Calculations on bis(ethylcyclopentadienyl)ruthenium adsorbed on a full inhibitor layer of ethanol (bound by EtOH → C2H5O* + ½ H2; 5.9 per nm²), less one molecule per cell, on bare Mo(110) (1.54 nm² cell, gas at 10 Pa) with transition-state theory on r2SCAN+rVV10 (remark: not checked against measurements; the reference layer relaxed to a lower form; with estimated vibrations) yield a log10 of the equilibrium fractional coverage by the intact molecule, ignoring reactions (250 °C) of -8.2.
Calculations on tricarbonyl(2,3-dimethylbutadiene)ruthenium adsorbed on a full inhibitor layer of acetic acid (bound by AcOH → C2H3O2* + ½ H2; 6.7 per nm²), less one molecule per cell, on bare Cu(111) (1.48 nm² cell, gas at 10 Pa) with transition-state theory on optB88-vdW//r2SCAN+rVV10 (remark: not checked against measurements; the inhibitors move aside, over an unknown barrier; with estimated vibrations) yield a log10 of the equilibrium fractional coverage by the intact molecule, ignoring reactions (250 °C) of -7.8.